| Crystal | Space group | Functional | Enthalpy of formation [eV atom⁻¹] |
|---|---|---|---|
| Y4Al3GaO12 | P-1 | SevenNet-0 (machine-learned potential) | -3.19 |